Calculated properties

We ran transition-state theory on r2SCAN+rVV10 on the etch step (*Ge)(*Si)GeF2 + HF(g) → (*Si)GeF3 + *GeH (HF breaking the Ge-Ge back bond; once the site has reacted with 1 F2) on (100)-oriented Si0.5Ge0.5 with a 2×1 surface whose dimer atoms each carry one F (the Ge atom with initial neighbours F 1.72 Å, F 1.78 Å, Si 2.40 Å, Ge 2.43 Å, cleaving its 2.43 Å bond, 1.22 nm² slab cell) (remark: this method missed its lab check on barriers; one random arrangement of the alloy) and found that its log10 of the rate of crossing the barrier in s⁻¹ (from the gas at 1 Torr, per free site, 25 °C) is -19.4, its log10 of the rate of crossing the barrier in s⁻¹ (from the gas at 1 Torr, per free site, 250 °C) is -9.9, its log10 of the rate of crossing the barrier in s⁻¹ (from the gas at 1 Torr, per free site, 600 °C) is -4.8, its log10 of the rate constant of crossing the barrier in s⁻¹ (from the adsorbed state, 25 °C) is -18.4, its log10 of the rate constant of crossing the barrier in s⁻¹ (from the adsorbed state, 250 °C) is -5.2 and its log10 of the rate constant of crossing the barrier in s⁻¹ (from the adsorbed state, 600 °C) is 1.9.

When the reaction O-Ta(NtBu)(NEt2)2* + H2O → O-Ta(NtBu)(NEt2)(OH)* + HNEt2 (co-reactant's ligand exchange; following O-H* + Ta(NtBu)(NEt2)3 → O-Ta(NtBu)(NEt2)2* + HNEt2; the grafted Ta is bonded to one O of the surface) on amorphous Ta2O5 with a surface OH concentration of 4.7 per nm² (periodic surface cell, 1.27 nm²) is calculated with transition-state theory on rev-vdW-DF2//r2SCAN+rVV10 (remark: r2SCAN+rVV10 missed its lab check on barriers; one patch of a glass that a learned potential made; the starting surface has a lower form), the log10 of the rate of crossing the barrier in s⁻¹ (from the gas at 1 Torr, per free site, 400 °C) is 4.7, the log10 of the rate constant of crossing the barrier in s⁻¹ (from the adsorbed state, 100 °C) is 10.0, the log10 of the rate constant of crossing the barrier in s⁻¹ (from the adsorbed state, 200 °C) is 10.6, the log10 of the rate constant of crossing the barrier in s⁻¹ (from the adsorbed state, 300 °C) is 11.0 and the log10 of the rate constant of crossing the barrier in s⁻¹ (from the adsorbed state, 400 °C) is 11.3.

When the reaction SiH3CH3(g) + H* → SiH2CH3* + H2(g) (exchange with a surface group; the two bonds swap partners) at a surface Sn atom next to Ge on Ge(001)-(2×1)-H surface (periodic surface cell, 2.56 nm²) is calculated with transition-state theory on ωB97M-V//r2SCAN+rVV10 (remark: not checked against measurements; a lower path may exist), the log10 of the rate of crossing the barrier in s⁻¹ (from the gas at 1 Torr, per free site, 300 °C) is -16.6, the log10 of the rate of crossing the barrier in s⁻¹ (from the gas at 1 Torr, per free site, 400 °C) is -13.7, the log10 of the rate of crossing the barrier in s⁻¹ (from the gas at 1 Torr, per free site, 500 °C) is -11.6, the log10 of the rate constant of crossing the barrier in s⁻¹ (from the adsorbed state, 300 °C) is -9.0, the log10 of the rate constant of crossing the barrier in s⁻¹ (from the adsorbed state, 400 °C) is -5.8 and the log10 of the rate constant of crossing the barrier in s⁻¹ (from the adsorbed state, 500 °C) is -3.4.

When the reaction GaH(g) + H* → GaH2* (insertion in a surface bond) at a surface N atom on H-covered AlN(000-1) (H on three top atoms in four, 1.00 nm² cell) is calculated with transition-state theory on r2SCAN+rVV10 (remark: not checked against measurements), the log10 of the rate of crossing the barrier in s⁻¹ (from the gas at 1 Torr, per free site, 1100 °C) is 4.5, the log10 of the rate of crossing the barrier in s⁻¹ (from the gas at 1 Torr, per free site, 1350 °C) is 4.4, the log10 of the rate of crossing the barrier in s⁻¹ (from the gas at 1 Torr, per free site, 1600 °C) is 4.3, the log10 of the rate constant of crossing the barrier in s⁻¹ (from the adsorbed state, 1100 °C) is 9.0, the log10 of the rate constant of crossing the barrier in s⁻¹ (from the adsorbed state, 1350 °C) is 9.7 and the log10 of the rate constant of crossing the barrier in s⁻¹ (from the adsorbed state, 1600 °C) is 10.2.

When the reaction O-H* + TiCl4 → O-TiCl3* + HCl (first ligand exchange) on hydroxylated rutile SnO2(110), with 4.7 terminal OH and 4.7 bridging OH per nm² (1.29 nm² cell) is calculated with transition-state theory on rev-vdW-DF2//r2SCAN+rVV10 (remark: r2SCAN+rVV10 missed its lab check on barriers; sensitive to the slab's thickness; the saddle may be that of another motion), the log10 of the rate of crossing the barrier in s⁻¹ (from the gas at 1 Torr, per free site, 100 °C) is 4.5, the log10 of the rate of crossing the barrier in s⁻¹ (from the gas at 1 Torr, per free site, 200 °C) is 4.1, the log10 of the rate of crossing the barrier in s⁻¹ (from the gas at 1 Torr, per free site, 300 °C) is 3.8, the log10 of the rate of crossing the barrier in s⁻¹ (from the gas at 1 Torr, per free site, 400 °C) is 3.6, the log10 of the rate constant of crossing the barrier in s⁻¹ (from an intermediate, 100 °C) is 5.2 and the log10 of the rate constant of crossing the barrier in s⁻¹ (from an intermediate, 200 °C) is 7.2.

When the reaction O-SiHCl2* + O3 → O-SiCl2(OOOH)* (oxidant's insertion; following O-H* + SiHCl3 → O-SiHCl2* + HCl; the grafted Si is bonded to one O of the surface) on α-cristobalite SiO2(101) with 4.9 single silanols per nm² (1.63 nm² cell) is calculated with transition-state theory on rev-vdW-DF2//r2SCAN+rVV10 (remark: not checked against measurements; its electronic state is in doubt; one determinant describes ozone poorly), the log10 of the rate of crossing the barrier in s⁻¹ (from the gas at 1 Torr, per free site, 100 °C) is 0.4, the log10 of the rate of crossing the barrier in s⁻¹ (from the gas at 1 Torr, per free site, 200 °C) is 0.7, the log10 of the rate of crossing the barrier in s⁻¹ (from the gas at 1 Torr, per free site, 300 °C) is 1.0, the log10 of the rate of crossing the barrier in s⁻¹ (from the gas at 1 Torr, per free site, 400 °C) is 1.2, the log10 of the rate constant of crossing the barrier in s⁻¹ (from the adsorbed state, 100 °C) is 7.9 and the log10 of the rate constant of crossing the barrier in s⁻¹ (from the adsorbed state, 200 °C) is 8.7.

When the etch step (*Si)2SiF2 + Cl2(g) → (*Si)SiClF2 + *SiCl (Cl2 breaking the Si-Si back bond; once the site has reacted with 1 F2) on Si(100)(2×1) with two F atoms per dimer (one on each Si) (supercell cross-section 1.18 nm²) is calculated with transition-state theory on RPBE//r2SCAN+rVV10 (remark: r2SCAN+rVV10 missed its lab check on barriers; a lower path may exist; for an etchant aimed at that atom, though a free one may go elsewhere), the log10 of the rate of crossing the barrier in s⁻¹ (from the gas at 1 Torr, per free site, 25 °C) is -14.0, the log10 of the rate of crossing the barrier in s⁻¹ (from the gas at 1 Torr, per free site, 250 °C) is -6.9 and the log10 of the rate of crossing the barrier in s⁻¹ (from the gas at 1 Torr, per free site, 600 °C) is -3.0.

We ran transition-state theory on HSE06-D3(BJ)//r2SCAN+rVV10 with a CCSD(T) cluster correction on the reaction NH3(g) + H* → NH2* + H2(g) (exchange with a surface group; the two bonds swap partners) at a surface Si atom on H-terminated 4H-SiC(11-20) (slab area 1.07 nm² per cell) (remark: not checked against measurements) and found that its log10 of the rate of crossing the barrier in s⁻¹ (from the gas at 1 Torr, per free site, 1100 °C) is -5.2, its log10 of the rate of crossing the barrier in s⁻¹ (from the gas at 1 Torr, per free site, 1350 °C) is -3.9 and its log10 of the rate of crossing the barrier in s⁻¹ (from the gas at 1 Torr, per free site, 1600 °C) is -2.8.

When the reaction O-SnBr3* + H2O → O-SnBr2(OH)* + HBr (co-reactant's ligand exchange; following O-H* + SnBr4 → O-SnBr3* + HBr; the grafted Sn is bonded to three O of the surface) on amorphous InGaZnO4 with a surface OH concentration of 6.9 per nm² (periodic surface cell, 1.16 nm²) is calculated with transition-state theory on ωB97M-V//r2SCAN+rVV10 (remark: r2SCAN+rVV10 missed its lab check on barriers; a lower path may exist; one patch of a glass that a learned potential made; other bonds change too; the barrier may be largely the molecule's release from another site; the products lie above the transition state; the saddle may be that of another motion), the log10 of the rate of crossing the barrier in s⁻¹ (from the gas at 1 Torr, per free site, 300 °C) is -1.2, the log10 of the rate of crossing the barrier in s⁻¹ (from the gas at 1 Torr, per free site, 400 °C) is -0.6, the log10 of the rate constant of crossing the barrier in s⁻¹ (from the adsorbed state, 100 °C) is -6.3, the log10 of the rate constant of crossing the barrier in s⁻¹ (from the adsorbed state, 200 °C) is -2.1, the log10 of the rate constant of crossing the barrier in s⁻¹ (from the adsorbed state, 300 °C) is 0.6 and the log10 of the rate constant of crossing the barrier in s⁻¹ (from the adsorbed state, 400 °C) is 2.6.

When the reaction AsH3(g) + CH3* → AsH2* + CH4(g) (exchange with a surface group; the molecule's H atom bonds to the surface group's C atom, and the rest of the molecule stays on the surface) at a surface Ga atom on otherwise uncovered (110) surface of GaSb (H bonded to a neighbouring Sb, A = 1.58 nm² per cell) is calculated with transition-state theory on HSE06-D3(BJ)//r2SCAN+rVV10 (remark: not checked against measurements), the log10 of the rate of crossing the barrier in s⁻¹ (from the gas at 1 Torr, per free site, 400 °C) is -0.3, the log10 of the rate of crossing the barrier in s⁻¹ (from the gas at 1 Torr, per free site, 550 °C) is 0.1, the log10 of the rate of crossing the barrier in s⁻¹ (from the gas at 1 Torr, per free site, 700 °C) is 0.4, the log10 of the rate constant of crossing the barrier in s⁻¹ (from the adsorbed state, 400 °C) is 3.6, the log10 of the rate constant of crossing the barrier in s⁻¹ (from the adsorbed state, 550 °C) is 5.1 and the log10 of the rate constant of crossing the barrier in s⁻¹ (from the adsorbed state, 700 °C) is 6.1.

We ran transition-state theory on RPBE//r2SCAN+rVV10 on the reaction Cr(CO)6 → Cr(CO)5* + CO (neutral ligand's displacement) on monoclinic HfO2(-111) ALD starting surface with 2.3 terminal hydroxyls and 2.3 bridging hydroxyls (OH) per nm² (periodic surface cell, 1.31 nm²) (remark: not checked against measurements; the barrier may be largely the molecule's release from another site) and found that its log10 of the rate of crossing the barrier in s⁻¹ (from the gas at 1 Torr, per free site, 100 °C) is -26.9, its log10 of the rate of crossing the barrier in s⁻¹ (from the gas at 1 Torr, per free site, 200 °C) is -20.9, its log10 of the rate of crossing the barrier in s⁻¹ (from the gas at 1 Torr, per free site, 300 °C) is -16.9 and its log10 of the rate of crossing the barrier in s⁻¹ (from the gas at 1 Torr, per free site, 400 °C) is -14.2.

When the etch step (*Ge)2GeI2 + HI(g) → (*Ge)GeI3 + *GeH (HI breaking the Ge-Ge back bond; once the site has reacted with 1 HI) on Ge(100)(2×1) with two H atoms per dimer (one on each Ge) (supercell cross-section 1.28 nm²) is calculated with transition-state theory on HSE06-D3(BJ)//r2SCAN+rVV10 with a ωB97M-V cluster correction (remark: r2SCAN+rVV10 missed its lab check on barriers; a lower path may exist), the log10 of the rate of crossing the barrier in s⁻¹ (from the gas at 1 Torr, per free site, 25 °C) is -16.5, the log10 of the rate of crossing the barrier in s⁻¹ (from the gas at 1 Torr, per free site, 250 °C) is -8.1, the log10 of the rate of crossing the barrier in s⁻¹ (from the gas at 1 Torr, per free site, 600 °C) is -3.6, the log10 of the rate constant of crossing the barrier in s⁻¹ (from the adsorbed state, 25 °C) is -11.8, the log10 of the rate constant of crossing the barrier in s⁻¹ (from the adsorbed state, 250 °C) is -1.5 and the log10 of the rate constant of crossing the barrier in s⁻¹ (from the adsorbed state, 600 °C) is 4.0.

We ran transition-state theory on HSE06-D3(BJ)//r2SCAN+rVV10 on the ligand transfer F* + B(CH3)3 → CH3* + BF(CH3)2, which hands CH3 to a top La atom (originally bonded to 9 F) on LaF3 surface with (0001) orientation (1.33 nm^2 surface supercell) (remark: r2SCAN+rVV10 missed its lab check on barriers; a higher saddle may lie on the way; a lower path may exist; the barrier may be largely the molecule's release from another site; the products lie above the transition state; the saddle covers only a later part of the step) and found that its log10 of the rate of crossing the barrier in s⁻¹ (from the gas at 1 Torr, per free site, 150 °C) is -14.8, its log10 of the rate of crossing the barrier in s⁻¹ (from the gas at 1 Torr, per free site, 250 °C) is -11.9, its log10 of the rate of crossing the barrier in s⁻¹ (from the gas at 1 Torr, per free site, 350 °C) is -9.8, its log10 of the rate constant of crossing the barrier in s⁻¹ (from the adsorbed state, 150 °C) is -9.3, its log10 of the rate constant of crossing the barrier in s⁻¹ (from the adsorbed state, 250 °C) is -4.9 and its log10 of the rate constant of crossing the barrier in s⁻¹ (from the adsorbed state, 350 °C) is -1.9.

We ran transition-state theory on r2SCAN+rVV10 on the etch step CH3F(g) → CH3 (on 1 Zr) + F (on 1 Zr) (CH3F breaking its C-F bond) on bare ZrN(100) (1.36 nm² cell) (remark: not checked against measurements) and found that its log10 of the rate of crossing the barrier in s⁻¹ (from the gas at 1 Torr, per free site, 250 °C) is 4.5, its log10 of the rate of crossing the barrier in s⁻¹ (from the gas at 1 Torr, per free site, 600 °C) is 4.3, its log10 of the rate constant of crossing the barrier in s⁻¹ (from the adsorbed state, 25 °C) is 7.2, its log10 of the rate constant of crossing the barrier in s⁻¹ (from the adsorbed state, 250 °C) is 9.8 and its log10 of the rate constant of crossing the barrier in s⁻¹ (from the adsorbed state, 600 °C) is 11.3.

We ran transition-state theory on ωB97M-V//r2SCAN+rVV10 on the etch step PF3(g) → F (on 1 Ti) + PF2 (on 1 O and 1 Ti) (PF3 breaking its P-F bond) on TiO2 termination of the clean tetragonal SrTiO3(001) surface (1.21 nm^2 surface supercell) (remark: not checked against measurements) and found that its log10 of the rate of crossing the barrier in s⁻¹ (from the gas at 1 Torr, per free site, 600 °C) is 4.0.

We ran transition-state theory on HSE06-D3(BJ)//r2SCAN+rVV10 with a CCSD(T) cluster correction on the etch step (*N)SiF3 + Cl(g) → *N• + SiClF3(g) (Cl• breaking the last Si-N back bond, from the Si side; once the site has reacted with 2 HF) on β-Si3N4(0001) with 6.0 F and 6.0 NH per nm² (1.50 nm² cell) (remark: this method missed its lab check on barriers; semilocal DFT tends to lower or remove radicals' barriers; without the halogen atom's spin-orbit coupling) and found that its log10 of the rate of crossing the barrier in s⁻¹ (from the gas at 1 Torr, per free site, 25 °C) is -6.7, its log10 of the rate of crossing the barrier in s⁻¹ (from the gas at 1 Torr, per free site, 250 °C) is -2.3 and its log10 of the rate of crossing the barrier in s⁻¹ (from the gas at 1 Torr, per free site, 600 °C) is 0.1.

When the reaction S-H* + TiCl4 → S-TiCl3* + HCl (first ligand exchange) on zinc-blende ZnS(110) bearing a full H2S layer (one per top Zn) that is one-third dissociated to SH and H (periodic surface cell, 1.22 nm²) is calculated with transition-state theory on HSE06-D3(BJ)//r2SCAN+rVV10 (remark: r2SCAN+rVV10 missed its lab check on barriers; the reference surface relaxed to a lower form), the log10 of the rate of crossing the barrier in s⁻¹ (from the gas at 1 Torr, per free site, 100 °C) is 1.0, the log10 of the rate of crossing the barrier in s⁻¹ (from the gas at 1 Torr, per free site, 200 °C) is 1.0, the log10 of the rate of crossing the barrier in s⁻¹ (from the gas at 1 Torr, per free site, 300 °C) is 0.9, the log10 of the rate of crossing the barrier in s⁻¹ (from the gas at 1 Torr, per free site, 400 °C) is 1.0, the log10 of the rate constant of crossing the barrier in s⁻¹ (from the adsorbed state, 100 °C) is 2.6 and the log10 of the rate constant of crossing the barrier in s⁻¹ (from the adsorbed state, 200 °C) is 4.7.

When the reaction O-H* + ZnEt2 → O-ZnEt* + C2H6 (first ligand exchange) on GaAs(110) with OH on every surface Ga and H on every surface As, one per atom (periodic surface cell, 1.35 nm²) is calculated with transition-state theory on rev-vdW-DF2//r2SCAN+rVV10 (remark: r2SCAN+rVV10 missed its lab check on barriers), the log10 of the rate of crossing the barrier in s⁻¹ (from the gas at 1 Torr, per free site, 100 °C) is -2.1, the log10 of the rate of crossing the barrier in s⁻¹ (from the gas at 1 Torr, per free site, 200 °C) is -1.8, the log10 of the rate of crossing the barrier in s⁻¹ (from the gas at 1 Torr, per free site, 300 °C) is -1.6, the log10 of the rate of crossing the barrier in s⁻¹ (from the gas at 1 Torr, per free site, 400 °C) is -1.5, the log10 of the rate constant of crossing the barrier in s⁻¹ (from the adsorbed state, 100 °C) is 2.9 and the log10 of the rate constant of crossing the barrier in s⁻¹ (from the adsorbed state, 200 °C) is 4.8.

We ran transition-state theory on RPBE//r2SCAN+rVV10 on the reaction SiH2Cl2(g) + H* → SiH2Cl* + HCl(g) (exchange with a surface group; the molecule's Cl atom bonds to the surface group's H atom, and the rest of the molecule stays on the surface) at a surface In atom on H-covered (0001) surface of InN (three-quarters of the surface atoms H-terminated, A = 1.30 nm² per cell) (remark: not checked against measurements; other bonds change too) and found that its log10 of the rate of crossing the barrier in s⁻¹ (from the gas at 1 Torr, per free site, 400 °C) is -6.0, its log10 of the rate of crossing the barrier in s⁻¹ (from the gas at 1 Torr, per free site, 550 °C) is -4.5 and its log10 of the rate of crossing the barrier in s⁻¹ (from the gas at 1 Torr, per free site, 700 °C) is -3.4.

When the ligand transfer F* + SiCl4 → Cl* + SiFCl3, which hands Cl to the added Zr atom (originally bonded to 6 F; already with 1 Cl in place of as many F) on β-ZrF4(100) carrying one extra ZrF4 formula unit (1.54 nm^2 surface supercell) is calculated with transition-state theory on r2SCAN+rVV10 (remark: this method missed its lab check on barriers), the log10 of the rate of crossing the barrier in s⁻¹ (from the gas at 1 Torr, per free site, 150 °C) is -2.5, the log10 of the rate of crossing the barrier in s⁻¹ (from the gas at 1 Torr, per free site, 250 °C) is -2.0, the log10 of the rate of crossing the barrier in s⁻¹ (from the gas at 1 Torr, per free site, 350 °C) is -1.7, the log10 of the rate constant of crossing the barrier in s⁻¹ (from the adsorbed state, 150 °C) is 2.5, the log10 of the rate constant of crossing the barrier in s⁻¹ (from the adsorbed state, 250 °C) is 4.2 and the log10 of the rate constant of crossing the barrier in s⁻¹ (from the adsorbed state, 350 °C) is 5.3.

When the reaction H2S → SH* + H* (dissociative adsorption) on bare monoclinic WO3(001) (1.08 nm² cell) is calculated with transition-state theory on rev-vdW-DF2//r2SCAN+rVV10 (remark: r2SCAN+rVV10 missed its lab check on barriers), the log10 of the rate of crossing the barrier in s⁻¹ (from the gas at 1 Torr, per free site, 100 °C) is -1.9, the log10 of the rate of crossing the barrier in s⁻¹ (from the gas at 1 Torr, per free site, 200 °C) is -1.2, the log10 of the rate of crossing the barrier in s⁻¹ (from the gas at 1 Torr, per free site, 300 °C) is -0.8, the log10 of the rate of crossing the barrier in s⁻¹ (from the gas at 1 Torr, per free site, 400 °C) is -0.4, the log10 of the rate constant of crossing the barrier in s⁻¹ (from the adsorbed state, 100 °C) is -0.4 and the log10 of the rate constant of crossing the barrier in s⁻¹ (from the adsorbed state, 200 °C) is 2.2.

When the ligand transfer F* + Hacac → acac* + HF, which hands acac to a top Ba atom (originally bonded to 7 F) on BaF2 surface with (111) orientation (1.48 nm^2 surface supercell) is calculated with transition-state theory on r2SCAN+rVV10 (remark: this method missed its lab check on barriers; a lower path may exist; the products lie above the transition state), the log10 of the rate of crossing the barrier in s⁻¹ (from the gas at 1 Torr, per free site, 150 °C) is 0.9, the log10 of the rate of crossing the barrier in s⁻¹ (from the gas at 1 Torr, per free site, 250 °C) is 0.9, the log10 of the rate of crossing the barrier in s⁻¹ (from the gas at 1 Torr, per free site, 350 °C) is 1.0, the log10 of the rate constant of crossing the barrier in s⁻¹ (from the adsorbed state, 150 °C) is 4.4, the log10 of the rate constant of crossing the barrier in s⁻¹ (from the adsorbed state, 250 °C) is 6.2 and the log10 of the rate constant of crossing the barrier in s⁻¹ (from the adsorbed state, 350 °C) is 7.4.

When the ligand transfer F* + CCl4 → Cl* + CFCl3, which hands Cl to the added Al atom (originally bonded to 5 F) on alpha-AlF3 (01-12) slab with one surplus AlF3 formula unit on the surface (1.92 nm^2 surface supercell) is calculated with transition-state theory on r2SCAN+rVV10 (remark: this method missed its lab check on barriers; a higher saddle may lie on the way; the barrier may be largely the molecule's release from another site; the products lie above the transition state), the log10 of the rate of crossing the barrier in s⁻¹ (from the gas at 1 Torr, per free site, 150 °C) is -5.6, the log10 of the rate of crossing the barrier in s⁻¹ (from the gas at 1 Torr, per free site, 250 °C) is -4.1, the log10 of the rate of crossing the barrier in s⁻¹ (from the gas at 1 Torr, per free site, 350 °C) is -3.0, the log10 of the rate constant of crossing the barrier in s⁻¹ (from the adsorbed state, 150 °C) is -2.2, the log10 of the rate constant of crossing the barrier in s⁻¹ (from the adsorbed state, 250 °C) is 0.8 and the log10 of the rate constant of crossing the barrier in s⁻¹ (from the adsorbed state, 350 °C) is 2.8.

We ran transition-state theory on ωB97M-V//r2SCAN+rVV10 on the ligand transfer F* + SiCl3(CH3) → Cl* + SiFCl2(CH3), which hands Cl to a top Li atom (originally bonded to 5 F) on LiF(100) (1.18 nm² cell) (remark: r2SCAN+rVV10 missed its lab check on barriers; a lower path may exist; the products lie above the transition state) and found that its log10 of the rate of crossing the barrier in s⁻¹ (from the gas at 1 Torr, per free site, 150 °C) is -6.0, its log10 of the rate of crossing the barrier in s⁻¹ (from the gas at 1 Torr, per free site, 250 °C) is -4.6, its log10 of the rate of crossing the barrier in s⁻¹ (from the gas at 1 Torr, per free site, 350 °C) is -3.7, its log10 of the rate constant of crossing the barrier in s⁻¹ (from the adsorbed state, 150 °C) is 1.4, its log10 of the rate constant of crossing the barrier in s⁻¹ (from the adsorbed state, 250 °C) is 3.5 and its log10 of the rate constant of crossing the barrier in s⁻¹ (from the adsorbed state, 350 °C) is 4.9.

We ran transition-state theory on HSE06-D3(BJ)//r2SCAN+rVV10 on the reaction NH2* + N2H4 → NHNH2* + NH3 (surface group's replacement) on GaN(10-10) with NH2 on every surface Ga and H on every surface N, one per atom (periodic surface cell, 0.99 nm²) (remark: not checked against measurements; a lower path may exist) and found that its log10 of the rate of crossing the barrier in s⁻¹ (from the gas at 1 Torr, per free site, 100 °C) is -16.9, its log10 of the rate of crossing the barrier in s⁻¹ (from the gas at 1 Torr, per free site, 200 °C) is -13.1, its log10 of the rate of crossing the barrier in s⁻¹ (from the gas at 1 Torr, per free site, 300 °C) is -10.6, its log10 of the rate of crossing the barrier in s⁻¹ (from the gas at 1 Torr, per free site, 400 °C) is -8.8, its log10 of the rate constant of crossing the barrier in s⁻¹ (from the adsorbed state, 100 °C) is -12.7 and its log10 of the rate constant of crossing the barrier in s⁻¹ (from the adsorbed state, 200 °C) is -7.4.

We ran transition-state theory on RPBE//r2SCAN+rVV10 on the reaction N-TiF3* + NH3 → N-TiF2(NH2)* + HF (co-reactant's ligand exchange; following N-H* + TiF4 → N-TiF3* + HF; the grafted Ti is bonded to one N of the surface) on TiN(111) surface with every next-layer N site occupied by NH (periodic surface cell, 0.93 nm²) (remark: r2SCAN+rVV10 missed its lab check on barriers; the products lie above the transition state) and found that its log10 of the rate of crossing the barrier in s⁻¹ (from the gas at 1 Torr, per free site, 100 °C) is -14.6, its log10 of the rate of crossing the barrier in s⁻¹ (from the gas at 1 Torr, per free site, 200 °C) is -11.1, its log10 of the rate of crossing the barrier in s⁻¹ (from the gas at 1 Torr, per free site, 300 °C) is -8.9 and its log10 of the rate of crossing the barrier in s⁻¹ (from the gas at 1 Torr, per free site, 400 °C) is -7.2.

When the reaction Bi(CH3)3(g) → Bi(CH3)2* + CH3* (dissociative adsorption; Bi(CH3)2 goes to the P atom and CH3 to the In atom) at two bonded surface atoms (bare In and bare P) on clean InP(110) slab (slab area 1.47 nm² per cell) is calculated with transition-state theory on rev-vdW-DF2//r2SCAN+rVV10 (remark: r2SCAN+rVV10 missed its lab check on barriers), the log10 of the rate of crossing the barrier in s⁻¹ (from the gas at 1 Torr, per free site, 400 °C) is -3.1, the log10 of the rate of crossing the barrier in s⁻¹ (from the gas at 1 Torr, per free site, 550 °C) is -2.3, the log10 of the rate of crossing the barrier in s⁻¹ (from the gas at 1 Torr, per free site, 700 °C) is -1.8, the log10 of the rate constant of crossing the barrier in s⁻¹ (from the adsorbed state, 400 °C) is 3.0, the log10 of the rate constant of crossing the barrier in s⁻¹ (from the adsorbed state, 550 °C) is 4.7 and the log10 of the rate constant of crossing the barrier in s⁻¹ (from the adsorbed state, 700 °C) is 5.9.

We ran transition-state theory on ωB97M-V//r2SCAN+rVV10 with a CCSD(T) cluster correction on the reaction H(g) + SiH2Cl* → SiH2* + HCl(g) (abstraction by a radical) at a surface C atom on otherwise H-covered diamond(111) (a neighbouring C bears H, 0.88 nm² cell) (remark: r2SCAN+rVV10 missed its lab check on barriers) and found that its log10 of the rate of crossing the barrier in s⁻¹ (from the gas at 1 Torr, per free site, 700 °C) is 1.9, its log10 of the rate of crossing the barrier in s⁻¹ (from the gas at 1 Torr, per free site, 900 °C) is 2.5 and its log10 of the rate of crossing the barrier in s⁻¹ (from the gas at 1 Torr, per free site, 1100 °C) is 3.0.

We ran transition-state theory on rev-vdW-DF2//r2SCAN+rVV10 on the reaction O-H* + InCp → O-In* + CpH (first ligand exchange) on hydroxylated wurtzite ZnO(0001) with 5.6 bridging OH/nm² (periodic surface cell, 1.08 nm²) (remark: r2SCAN+rVV10 missed its lab check on barriers; the polar slab has an unscreened field; the products lie above the transition state) and found that its log10 of the rate of crossing the barrier in s⁻¹ (from the gas at 1 Torr, per free site, 300 °C) is 2.7, its log10 of the rate of crossing the barrier in s⁻¹ (from the gas at 1 Torr, per free site, 400 °C) is 2.5, its log10 of the rate constant of crossing the barrier in s⁻¹ (from the adsorbed state, 100 °C) is -0.2, its log10 of the rate constant of crossing the barrier in s⁻¹ (from the adsorbed state, 200 °C) is 2.5, its log10 of the rate constant of crossing the barrier in s⁻¹ (from the adsorbed state, 300 °C) is 4.3 and its log10 of the rate constant of crossing the barrier in s⁻¹ (from the adsorbed state, 400 °C) is 5.5.